Calculated properties

1. NiGa2TeO6 (space group C2/c): r2SCAN+U average Bader charge of Ni 1.36 e, average Bader charge of Ga 1.95 e, average Bader charge of Te 2.43 e, average Bader charge of O -1.28 e
2. Ti4CBi2N (space group P-3m1): DFT (r2SCAN) average Bader charge of Ti 1.43 e, average Bader charge of C -2.16 e, average Bader charge of Bi -0.81 e, average Bader charge of N -1.96 e
3. Ca6Pb2NCl (space group Fm-3m): r2SCAN+rVV10 average Bader charge of Ca 1.34 e, average Bader charge of Pb -2.49 e, average Bader charge of N -2.05 e, average Bader charge of Cl -1.00 e
4. Cu2NpI6 (space group C2/m): r2SCAN+U+rVV10 average Bader charge of Cu 0.39 e, average Bader charge of Np 1.83 e, average Bader charge of I -0.44 e
5. Ca4CdO5 (space group I4/m): DFT (r2SCAN) average Bader charge of Ca 1.53 e, average Bader charge of Cd 1.16 e, average Bader charge of O -1.46 e
6. RbLuBeF6 (space group P21/m): DFT (r2SCAN) average Bader charge of Rb 0.92 e, average Bader charge of Lu 2.39 e, average Bader charge of Be 1.78 e, average Bader charge of F -0.85 e
7. Ca5InAl5 (space group P-6m2): DFT (r2SCAN) average Bader charge of Ca 1.28 e, average Bader charge of In -2.25 e, average Bader charge of Al -0.83 e
8. Cs4CdNi3F12 (space group R-3m): r2SCAN+U average Bader charge of Cs 0.92 e, average Bader charge of Cd 1.51 e, average Bader charge of Ni 1.46 e, average Bader charge of F -0.80 e
9. NbFeRuSn (space group F-43m): DFT (r2SCAN) average Bader charge of Nb 1.07 e, average Bader charge of Fe -0.10 e, average Bader charge of Ru -1.07 e, average Bader charge of Sn 0.10 e
10. SrYAgSn (space group F-43m): DFT (r2SCAN) average Bader charge of Sr 1.29 e, average Bader charge of Y 1.56 e, average Bader charge of Ag -1.09 e, average Bader charge of Sn -1.77 e
11. YRuGa2 (space group P21/m): DFT (r2SCAN) average Bader charge of Y 1.64 e, average Bader charge of Ru -1.13 e, average Bader charge of Ga -0.25 e
12. Sr6GaRu2O12 (space group C2/m): DFT (r2SCAN) average Bader charge of Sr 1.60 e, average Bader charge of Ga 2.00 e, average Bader charge of Ru 1.96 e, average Bader charge of O -1.29 e
13. AgHg2BSe4 (space group I-4): r2SCAN+rVV10 average Bader charge of Ag 0.31 e, average Bader charge of Hg 0.43 e, average Bader charge of B 0.85 e, average Bader charge of Se -0.50 e
14. Sr5Ca2Sn3N2 (space group Cmmm): DFT (r2SCAN) average Bader charge of Sr 1.33 e, average Bader charge of Ca 1.33 e, average Bader charge of Sn -1.76 e, average Bader charge of N -2.02 e
15. MgAu3Zn3 (space group R-3): DFT (r2SCAN) average Bader charge of Mg 1.61 e, average Bader charge of Au -0.94 e, average Bader charge of Zn 0.40 e
16. Cu6AuGe2 (space group P-62m): DFT (r2SCAN) average Bader charge of Cu 0.13 e, average Bader charge of Au -0.56 e, average Bader charge of Ge -0.11 e
17. Ba6Ga2I3Br (space group C2/m): r2SCAN+rVV10 average Bader charge of Ba 1.23 e, average Bader charge of Ga -1.89 e, average Bader charge of I -0.89 e, average Bader charge of Br -0.91 e
18. LaFe2Si2 (space group I4/mmm): DFT (r2SCAN) average Bader charge of La 1.49 e, average Bader charge of Fe -0.03 e, average Bader charge of Si -0.72 e
19. LaAgAuSn (space group F-43m): DFT (r2SCAN) average Bader charge of La 1.55 e, average Bader charge of Ag -0.47 e, average Bader charge of Au -1.00 e, average Bader charge of Sn -0.08 e
20. BiMn2O6 (space group P-31m): r2SCAN+U average Bader charge of Bi 2.39 e, average Bader charge of Mn 2.02 e, average Bader charge of O -1.07 e
21. Tl4MnPu3O12 (space group Im-3m): r2SCAN+U average Bader charge of Tl 0.78 e, average Bader charge of Mn 1.63 e, average Bader charge of Pu 2.68 e, average Bader charge of O -1.06 e
22. Ca2MnRhO6 (space group C2/m): r2SCAN+U average Bader charge of Ca 1.61 e, average Bader charge of Mn 2.00 e, average Bader charge of Rh 1.63 e, average Bader charge of O -1.14 e
23. Ca3In2Si4 (space group C2/m): DFT (r2SCAN) average Bader charge of Ca 1.37 e, average Bader charge of In 0.07 e, average Bader charge of Si -1.06 e
24. Sr5Ag2F12 (space group C2/m): DFT (r2SCAN) average Bader charge of Ag 0.73 e, average Bader charge of Sr 1.72 e, average Bader charge of F -0.84 e